Computed values

compound, system, theory, remark, charge state at the electrode Fermi level [e], electrons donated by the defect to the electrode (Bader), "d(O–Zr), shortest bond of the O atom [Å]", Bader partial charge of O [e]
O_i in an m-ZrO2(010) stack between TiN(001) electrodes with 5.5 O/nm² in excess, "9.2×10¹³ defects/cm² in monoclinic ZrO2, 8.1 Å from the electrode's outermost atomic layer at interface 1", HSE06, one site in one model, -2, -0.72, 2.04, -1.31